When K2Ag2TiSe4 (C222) is calculated with r²SCAN+rVV10, the conduction-band effective mass is 0.86 m_0.
We ran LDA on Cd4SSe2Te (Pmm2) (remark: doubtful: the gap is so narrow that the bands may be inverted) and found that its conduction-band effective mass is 0.03 m_0.
When Be2SeS (Imma) is calculated with rVV10, the conduction-band effective mass is 0.47 m_0.
When Cd3Zn3S2Se4 (P3m1, #156) is calculated with v2-sregTM, the conduction-band effective mass is 0.12 m_0.
We ran r²SCAN+rVV10 on MgZn5S2Te4 (Cm) and found that its conduction-band effective mass is 0.15 m_0.
When TlGeGaF6 (P3, #143) is calculated with r2SCAN, the conduction-band effective mass is 1.07 m_0.
When ZrVSi2O7 (C2, #5) is calculated with PBEsol, the conduction-band effective mass is 1.74 m_0.
We ran HSE12s on BaTaN3 (Cmcm) and found that its conduction-band effective mass is 0.51 m_0.
When ZnGeN2 (I-42d) is calculated with LDA, the conduction-band effective mass is 0.18 m_0.
When CsNaTeBr4Cl2 (C2, #5) is calculated with r2SCAN, the conduction-band effective mass is 1.96 m_0.
When MgBe3S2Te2 (R3m, #160) is calculated with HSE06, the conduction-band effective mass is 0.38 m_0.
We ran PBEsol on InCdBiBr4Cl2 (C2, #5) and found that its conduction-band effective mass is 0.86 m_0.
When AuGaS2 (I-42m, #121) is calculated with PBEsol, the conduction-band effective mass is 1.13 m_0.
We ran r2SCAN on SrYAuS3 (Cmcm, #63) (remark: doubtful) and found that its conduction-band effective mass is 0.32 m_0.
When Rb2ZrCl2I4 (C2/m, #12) is calculated with r2SCAN (remark: doubtful), the conduction-band effective mass is 1.62 m_0.
When GaB2P3 (Imm2, #44) is calculated with LDA, the conduction-band effective mass is 0.32 m_0.
We ran PBEsol on SnGe2Se6 (C2/c, #15) and found that its conduction-band effective mass is 0.21 m_0.
When Pb2AlNbO6 (P4/mmm) is calculated with PBEsol (remark: doubtful), the conduction-band effective mass is 0.41 m_0.
We ran LDA+U on K4ZnNiSe4 (C2/m, #12) (remark: doubtful: the gap is so narrow that the bands may be inverted) and found that its conduction-band effective mass is 0.69 m_0.
We ran mBJ on Ba2TiPtO6 (Fm-3m, #225) (remark: doubtful) and found that its conduction-band effective mass is 0.35 m_0.
When InGaSb2O8 (P-1, #2) is calculated with LDA, the conduction-band effective mass is 0.20 m_0.
We ran PBEsol on TlLaSTe (R3m) (remark: doubtful) and found that its conduction-band effective mass is 0.87 m_0.
When InGa2AlSb4 (I-4, #82) is calculated with r2SCAN, the conduction-band effective mass is 0.04 m_0.
We ran r2SCAN on MgPbP2 (I-42d, #122) and found that its conduction-band effective mass is 0.10 m_0.
When Au2CaGeSe2Te2 (C2, #5) is calculated with rev-vdW-DF2 (remark: doubtful: it relaxed to a cell whose proportions differ from the given one's by over 8%), the conduction-band effective mass is 0.28 m_0.
We ran PBEsol on Cs2KRbS2 (P-4m2, #115) and found that its conduction-band effective mass is 0.34 m_0.
When Mg3In2O6 (R3m) is calculated with r2SCAN, the conduction-band effective mass is 0.35 m_0.
We ran r2SCAN on GaAl2BN4 (I-42m, #121) and found that its conduction-band effective mass is 0.39 m_0.
When TiSn2S3Se3 (P3m1, #156) is calculated with rVV10 (remark: doubtful: the gap is so narrow that the bands may be inverted), the conduction-band effective mass is 0.60 m_0.
When CaSnO2 (Pmmn, #59) is calculated with BEEF-vdW (remark: doubtful), the conduction-band effective mass is 0.50 m_0.
We ran vdW-DF-cx on MgNaAgSnS4 (I-4) and found that its conduction-band effective mass is 0.22 m_0.
We ran HSE06 on Pb2Sn2TeS2Se (Cm, #8) (remark: doubtful) and found that its conduction-band effective mass is 0.14 m_0.